{"formula": "Cd2Zn3S5", "sg": "Cm", "case": "B substituting for Zn (site 2 of 3), 1 in 9", "xc": "PW91", "remark": "doubtful: it includes the strain energy of another functional's geometry", "substitution energy [eV]": 3.3}
{"formula": "tetragonal Cu₂S", "sg": "I4₁/amd", "case": "P_S defect, +0.75% biaxial strain in the (001) plane, 1/8 doping", "xc": "DFT (PBE)", "remark": "doubtful: it includes the strain energy of another functional's geometry", "substitution energy [eV]": 0.7}
{"formula": "trigonal GeSn", "sg": "P3m1", "case": "Pb_Ge defect (site 1 of 3), 1 of 12 replaced", "xc": "MACE-MPA-0 (machine-learned potential)", "substitution energy [eV]": 0.5}
{"formula": "monoclinic AlInN₂", "sg": "Cm", "case": "C_N defect (site 4 of 4), 1 of 16 replaced", "xc": "PET-MAD-S 1.6 (machine-learned potential)", "substitution energy [eV]": 3.8}
{"formula": "tetragonal GeO₈SiZr₂", "sg": "I4̄", "case": "Hf_Zr defect (site 1 of 2), 1 of 8 replaced", "xc": "DFT (PBE)", "remark": "doubtful", "substitution energy [eV]": 0.0}
{"formula": "BiSeI", "sg": "Pnma", "case": "S substituting for I, 1 in 8", "xc": "rev-vdW-DF2", "substitution energy [eV]": 1.9}
{"formula": "tetragonal Hg₅S₄Te", "sg": "I4̄m2", "case": "P_Te defect, 1 of 5 replaced", "xc": "SevenNet-l3i5 (machine-learned potential)", "substitution energy [eV]": 0.5}
{"formula": "trigonal C₂NbTa", "sg": "P3̄m1", "case": "Bi_Nb defect, 1 of 8 replaced", "xc": "LAK", "remark": "doubtful: it includes the strain energy of another functional's geometry", "substitution energy [eV]": 6.7}
{"formula": "monoclinic Pt₃Si₄Ti", "sg": "Pm", "case": "Ga_Si defect (site 2 of 4), 1 of 16 replaced", "xc": "PET-OMat-S (machine-learned potential)", "substitution energy [eV]": 0.1}
{"formula": "rhombohedral Al₄As₃P", "sg": "R3m", "case": "Ga_Al defect (site 1 of 4), in-plane biaxial strain of +3%, (0001) orientation (pseudocubic {111}), 1-in-16 substitution", "xc": "DFT (PBEsol)", "substitution energy [eV]": 0.4}
{"formula": "4H-CdI₂", "case": "S_I defect (site 1 of 2), 1 of 16 replaced", "xc": "r2SCAN+D4", "remark": "doubtful: it includes the strain energy of another functional's geometry", "substitution energy [eV]": 2.0}
{"formula": "monoclinic HfTe₄V", "sg": "P2/m", "case": "Nb_V defect, 1 of 4 replaced", "xc": "PET-OMat-S (machine-learned potential)", "remark": "doubtful: it includes the strain energy of another functional's geometry", "substitution energy [eV]": -0.4}
{"formula": "Hf3ZrO8", "sg": "I-42m", "case": "Ta substituting for Hf (site 2 of 2), 1 in 12", "xc": "PET-OMat-S+D3(BJ) (machine-learned potential)", "substitution energy [eV]": 2.4}
{"formula": "rhombohedral GeSi₃", "sg": "R3m", "case": "P_Si defect (next to 3 Ge and 1 Si), in-plane biaxial strain of +1.5%, (0001) orientation (pseudocubic {111}), 1-in-21 substitution", "xc": "PET-OMAD-S (machine-learned potential)", "substitution energy [eV]": 0.3}
{"formula": "ZrAl3", "sg": "C2/m", "case": "Ge substituting for Al (site 3 of 3), 1 in 24", "xc": "DFT (PBEsol)", "substitution energy [eV]": 0.1}
{"formula": "HfIr3", "sg": "Pm-3m", "case": "Y substituting for Hf, 1 in 8", "xc": "WC", "remark": "doubtful: it includes the strain energy of another functional's geometry", "substitution energy [eV]": 1.7}
{"formula": "monoclinic GaIn₂Sb₃", "sg": "Cm", "case": "Se_Sb defect (next to 2 Ga and 2 In), 1 of 15 replaced", "xc": "PBE+D3", "remark": "doubtful: it includes the strain energy of another functional's geometry", "substitution energy [eV]": -0.5}
{"formula": "monoclinic Al₂GaN₃", "sg": "P2", "case": "S_N defect (next to 2 Al and 2 Ga), 1 of 12 replaced", "xc": "r2SCAN meta-GGA", "substitution energy [eV]": 3.4}
{"formula": "rutile IrO₂", "case": "Rh_Ir defect, 1 of 8 replaced", "xc": "PW91", "remark": "doubtful: it includes the strain energy of another functional's geometry", "substitution energy [eV]": -0.2}
{"formula": "cubic AsNiSe", "sg": "P2₁3", "case": "Te_Se defect, 1 of 8 replaced", "xc": "DFT (PBE)", "substitution energy [eV]": 0.4}
{"formula": "tetragonal Al₂IrRhRu₂Ti₂", "sg": "I4mm", "case": "Co_Ir defect, 1 of 4 replaced", "xc": "r2SCAN+rVV10", "remark": "doubtful: it includes the strain energy of another functional's geometry", "substitution energy [eV]": 1.4}
{"formula": "trigonal AlGa₅N₆", "sg": "P3m1", "case": "Pb_Ga defect (site 5 of 5), 1 of 20 replaced", "xc": "r2SCAN+rVV10", "substitution energy [eV]": 4.9}
{"formula": "triclinic ClPSi", "sg": "P1", "case": "Br_Cl defect, 1 of 10 replaced", "xc": "r2SCAN+D4", "remark": "doubtful: it includes the strain energy of another functional's geometry", "substitution energy [eV]": 0.4}
{"formula": "trigonal Se", "sg": "P3₁21", "case": "Sb_Se defect, 1 of 27 replaced", "xc": "DFT-LDA", "substitution energy [eV]": 0.0}
{"formula": "NaZnAs", "sg": "P4/nmm", "case": "Cu substituting for Zn, 1 in 8", "xc": "r2SCAN meta-GGA", "substitution energy [eV]": 0.5}
{"formula": "orthorhombic AsBa₂Br₂K", "sg": "Amm2", "case": "Sr_Ba defect, 1 of 8 replaced", "xc": "r2SCAN+D3(BJ)", "remark": "doubtful: it includes the strain energy of another functional's geometry", "substitution energy [eV]": 0.1}
{"formula": "trigonal Al₂CuPt₂", "sg": "P3m1", "case": "Ru_Pt defect (next to 5 Al, 3 Cu and 3 Pt), 1 of 12 replaced", "xc": "DFT (PBEsol)", "remark": "doubtful", "substitution energy [eV]": 1.5}
{"formula": "CsKAgScCl6", "sg": "F-43m", "case": "Mg substituting for Ag, 1 in 4", "xc": "MACE-MPA-0+D3(BJ) (machine-learned potential)", "substitution energy [eV]": -2.7}
{"formula": "trigonal Te", "sg": "P3221", "case": "I substituting for Te, 1 in 27", "xc": "MACE-MPA-0 (machine-learned potential)", "remark": "doubtful", "substitution energy [eV]": -0.6}
{"formula": "InGaAsSb", "sg": "P3m1", "case": "Se substituting for Sb, 1 in 9", "xc": "DFT (PBE)", "substitution energy [eV]": -0.4}
{"formula": "orthorhombic BP", "sg": "Imm2", "case": "Sn_P defect, -1.2% biaxial strain in the (110) plane, 1/16 doping", "xc": "PET-OMAD-S (machine-learned potential)", "substitution energy [eV]": 3.3}
{"formula": "Ge3N4", "sg": "I-43d", "case": "Sn substituting for Ge, 1 in 12", "xc": "MACE-MPA-0 (machine-learned potential)", "substitution energy [eV]": 0.7}